First-principles data

* Si–H bond cleavage in the silicon cluster model Si(SiH3)3-H by OH⁻ in aqueous solution, microsolvated by 2 extra waters, 1 mol/L etchant, associative route, not the most favorable path found: DLPNO-CCSD(T)/CBS//B3LYP-D4 plus ωB97M-V/SMD solvation (remark: this method missed its lab check) ΔG‡(25 °C, largest rise from reactants or any earlier minimum) 84.3 kJ mol⁻¹
* H3PO4-induced splitting of the Si–N bond in a water-solvated silicon nitride cluster (Si(NH2)2(OH)-NHSiH3), 6 additional explicit H₂O, etchant at 1 mol L⁻¹, associative reaction path: PBE0-D3(BJ)/SMD//B3LYP-D4 (remark: this method missed its lab check; probably overstates the barrier, as another protonated group would leave first; another path, with a much lower barrier, may be taken instead; ωB97M-V's Si-N barriers are far below those from measured etch rates) ΔG‡(25 °C, largest rise from reactants or any earlier minimum) 48.2 kJ mol⁻¹, log10 of the reaction rate per bond in 1/s from the Eyring equation at 25 °C with 1 M etchant 4.4
* rupture of the Si–Si bond in SiH2F-SiH3 (a cluster representing silicon) by hydrolysis in aqueous medium with H3PO4 as promoter, 3 additional explicit H₂O, etchant at 1 mol L⁻¹, associative reaction path: ωB97M-V/SMD//B3LYP-D4 (remark: this method missed its lab check; the vibrations don't confirm a saddle) ΔG‡(25 °C, largest rise from reactants or any earlier minimum) 103.7 kJ mol⁻¹, log10 of the reaction rate per bond in 1/s from the Eyring equation at 25 °C with 1 M etchant -5.4, log_10 of the per-bond second-order Eyring rate constant (M⁻¹ s⁻¹) at 25 °C in the dilute limit -5.4
* the aqueous cleavage of the Si-N bond of Si(NHSiH3)(NH2)2-NHSiH3 (a cluster model of silicon nitride) by H3PO4 with H3O⁺, 3 further explicit waters, etchant at 1 mol/L, its parts already together, associative path: PBE0-D3(BJ)/SMD//B3LYP-D4 (remark: this method missed its lab check; probably overstates the barrier, as another protonated group would leave first; ωB97M-V's Si-N barriers are far below those from measured etch rates) ΔG‡(25 °C, largest rise from reactants or any earlier minimum) 41.3 kJ mol⁻¹, log10 of the Eyring rate constant per bond (s⁻¹) at 25 °C and 1 M preassociated etchant 5.6
* the aqueous oxidation of the Ge-Ge bond of GeH3-GeH3 (a cluster model of germanium) by H2O2 with HCl, 3 further explicit waters, etchant at 1 mol/L, its parts already together, one-step oxidation: ωB97M-V/SMD//B3LYP-D4 (remark: this method missed its lab check; probably too high, as this functional overestimates saddles with a long O-O bond; ωB97M-V's barriers for Ge and SiGe are far above those from measured etch rates) ΔG‡(25 °C, largest rise from reactants or any earlier minimum) 152.8 kJ mol⁻¹, log10 of the Eyring rate constant per bond (s⁻¹) at 25 °C and 1 M preassociated etchant -14.0
* aqueous cleavage of the Si-Sb bond of SiF3-SbH2 (a cluster model of antimony-doped silicon) by HF, 3 additional explicit H₂O, etchant at 1 mol L⁻¹, associative reaction path: DLPNO-CCSD(T)/CBS//B3LYP-D4 plus ωB97M-V/SMD solvation (remark: this method missed its lab check) ΔG‡(25 °C, largest rise from reactants or any earlier minimum) 76.5 kJ mol⁻¹, log10 of the reaction rate per bond in 1/s from the Eyring equation at 25 °C with 1 M etchant -0.6
* oxidative attack of aqueous HO2⁻ on the Si–Ge bond of the SiF3–Ge(GeH3)3 cluster model of SiGe, 1 M etchant, 3 extra explicit solvent waters, competing path to the lowest found, oxidation in multiple steps: ωB97M-V/C-PCM//B3LYP-D4 (remark: this method missed its lab check; rough, as a constrained structure stands in for a saddle; ωB97M-V's barriers for Ge and SiGe are far above those from measured etch rates) ΔG‡(25 °C, largest rise from reactants or any earlier minimum) 61.2 kJ mol⁻¹
* the aqueous cleavage of the Ge-H bond of GeH2(SiH3)-H (a cluster model of SiGe) by water (helped by H3PO4), 3 further explicit waters, etchant at 1 mol/L, direct path with no adduct: r2SCAN-D4/SMD//B3LYP-D4 (remark: this method missed its lab check; ωB97M-V's barriers for Ge and SiGe are far above those from measured etch rates) ΔG‡(25 °C, largest rise from reactants or any earlier minimum) 140.7 kJ mol⁻¹, log10 of the reaction rate per bond in 1/s from the Eyring equation at 25 °C with 1 M etchant -11.9
* Si-N bond breaking by H2O (NH3-assisted, aqueous, Si3N4 cluster model Si(NHSiH3)F2-NHSiH3), microsolvated by 3 extra waters, 1 mol/L etchant, associative route, not the most favorable path found: r2SCAN-D4/SMD//B3LYP-D4 (remark: this method missed its lab check; ωB97M-V's Si-N barriers are far below those from measured etch rates) ΔG‡(25 °C, largest rise from reactants or any earlier minimum) 34.5 kJ mol⁻¹
* aqueous Ge-Si scission with the HF/H3O⁺ pair as the etchant (GeH2(OH)-SiH3 cluster for SiGe), 3 additional explicit water molecules, 1 M preassociated etchant, alternative associative pathway, not the lowest path found: r2SCAN-D4/SMD//B3LYP-D4 (remark: this method missed its lab check; ωB97M-V's barriers for Ge and SiGe are far above those from measured etch rates) ΔG‡(25 °C, largest rise from reactants or any earlier minimum) 165.1 kJ mol⁻¹
* aqueous Cd-Te scission with OH⁻ as the etching species (Cd(OH)(H2O)2-TeH cluster for CdTe), 3 additional explicit water molecules, 1 M etchant, hydrolysis: LC-ωPBE-D3(BJ)/SMD//B3LYP-D4 (remark: this method missed its lab check; the metal has fewer neighbors than in many solids, so may react far more easily than its film; the metal may hold too few waters; ωB97M-V's barriers on metals are below measured ones) ΔG‡(25 °C, largest rise from reactants or any earlier minimum) 52.5 kJ mol⁻¹, log10 of the reaction rate per bond in 1/s from the Eyring equation at 25 °C with 1 M etchant 3.6
* attack of aqueous HF2⁻, accompanied by NH4⁺, that breaks the Ge–Ge bond of the Ge cluster model GeH(OH)2-GeH3, with 3 extra water molecules treated explicitly, 1 mol L⁻¹ preassembled etchant, via an associative pathway: LC-ωPBE-D3(BJ)/SMD//B3LYP-D4 (remark: this method missed its lab check; ωB97M-V's barriers for Ge and SiGe are far above those from measured etch rates) ΔG‡(25 °C, largest rise from reactants or any earlier minimum) 152.2 kJ mol⁻¹, log10 of the Eyring rate constant per bond (s⁻¹) at 25 °C and 1 M preassociated etchant -13.9
* aqueous oxidation of the Si-Si bond of Si(OH)3-SiH2BH3⁻ (a cluster model of boron-doped silicon) by HO2⁻, reactants plus 3 explicit H2O, etchant conc. 1 M, multistep oxidative route: r2SCAN-D4/SMD//B3LYP-D4 (remark: this method missed its lab check; continuum solvation is poor at so high a charge) ΔG‡(25 °C, largest rise from reactants or any earlier minimum) 53.7 kJ mol⁻¹, log10 of the reaction rate per bond in 1/s from the Eyring equation at 25 °C with 1 M etchant 3.4
* the aqueous cleavage of the Si-O bond of Si(C(CH3)3)(OH)2-OSiH3 (a cluster model of a low-k film or a silane's monolayer) by HF2⁻, 3 further explicit waters, etchant at 1 mol/L, associative path: ωB97M-V/C-PCM//B3LYP-D4 (remark: this method missed its lab check) ΔG‡(25 °C, largest rise from reactants or any earlier minimum) 69.9 kJ mol⁻¹, log10 of the reaction rate per bond in 1/s from the Eyring equation at 25 °C with 1 M etchant 0.6
* hydrolysis of the In–O bond in the In2O3 cluster model In(OH)2(H2O)-OIn(OH)2(H2O) by H2O in aqueous solution, hydrolytic cleavage in neat water with 3 additional explicit waters: ωB97M-V/SMD//B3LYP-D4 (remark: this method missed its lab check; the metal has fewer neighbors than in many solids, so may react far more easily than its film; the metal may hold too few waters; ωB97M-V's barriers on metals are below measured ones; forms with a further bridge, which can be much lower, were left out) ΔG‡(25 °C, largest rise from reactants or any earlier minimum) 31.7 kJ mol⁻¹, log10(k_Eyring/s⁻¹) per bond at 25 °C in pure water 7.2
* the aqueous cleavage of the Si-O bond of Si(C2H5)(CH3)2-OSiH3 (a cluster model of a silylated oxide or low-k film) by HF with H3O⁺, 3 further explicit waters, etchant at 1 mol/L, its parts already together, direct path with no adduct: PBE0-D3(BJ)/SMD//B3LYP-D4 (remark: this method missed its lab check) ΔG‡(25 °C, largest rise from reactants or any earlier minimum) 87.1 kJ mol⁻¹, log10 of the Eyring rate constant per bond (s⁻¹) at 25 °C and 1 M preassociated etchant -2.5